1. Zn₆HgS₆Se in #160: r²SCAN+rVV10 electron effective mass 0.19 m_e